Computed values

Compound  Space group  Case  Functional  Remark  WF [eV]
Al$_8$Si(101) surface  I4/mmm  3.6 Å film  r2SCAN+rVV10  -  4.55
NbTiSi$_4$(100) surface  C2/m  6.8 Å film  DFT-HSE06  -  4.28
Co$_2$RuGeSi$_2$(110) surface  P4mm  6.1 Å film  DFT-r2SCAN  doubtful  4.79
WOF$_3$  Cmcm  2D sheet, 2 layers  rVV10  -  5.87
SnLaMg(100) surface  P4/nmm  4.6 Å film  optB88-vdW  -  2.78
NbPtS2Se2  Pm  sheet, 1 layer  optB88-vdW  doubtful  5.13
CoTeS  -  phosphorus substituting for sulfur (P$_\text{S}$) in a sheet, 1 in 12  DFT-HSE06  doubtful  4.81
Ga$_2$Co(100) surface  I4/mmm  5.9 Å film  DFT-r2SCAN  -  4.58
CoHf$_2$Ge$_2$(100) surface  P4/mbm  9.3 Å film  DFT-r2SCAN  -  3.85
MnRh3Ga2  P-3m1  (11-20) surface, 8.5 Å film  DFT-HSE06  -  4.53
Ga$_8$ZnNi$_6$(10$\bar{1}$1) surface  R$\bar{3}$  11.1 Å film  r2SCAN+rVV10  -  4.67
Y$_5$P$_4$S  -  (100)-cut slab, about 9 Å thick ({310} on the underlying cubic axes), with La for the outermost Y  HSE03  -  2.76
GeS  -  N substituting for S in a sheet, 3.7% N  DFT (LDA)  doubtful: a missing or small moment may come from starting with too little spin, or none  5.90
Ga5Al7  C2/m  (100) surface, 13.1 Å film  DFT-HSE06  -  4.26
Ti5Rh4Pt  P4/mmm  (110) surface, 8.2 Å film  r2SCAN+D3(BJ)  -  4.32
Zn$_2$AgSc(110) surface  F$\bar{4}$3m  11.3 Å film  DFT-r2SCAN  -  4.05
HfGeSe(100) surface  P4/nmm  7.4 Å film  DFT-PBEsol  -  4.53
HfTeSe$_4$  -  yttrium substituting for hafnium (Y$_\text{Hf}$) in a sheet, 25% Y  DFT-r2SCAN  -  6.05
CoHfAs(001) surface  Pnma  10.7 Å film  DFT-r2SCAN  -  3.84
RhIrW$_2$(100) surface  I4/mmm  5.8 Å film  DFT-PBEsol  -  4.77
Cu$_4$Pd(010) surface  C2/m  7.3 Å film  DFT (LDA)  -  4.96
PdMg$_2$(100) surface  I4/mcm  9.5 Å film  r2SCAN+SOC  -  3.38
Sc$_2$Y$_2$La  -  (101)-cut slab, about 12 Å thick (on the ordered crystal's own axes), with Hf for the outermost Sc  BEEF-vdW  -  3.19
NiCoFeMn(100) surface  I$\bar{4}$m2  6.9 Å film  TASK  doubtful  4.15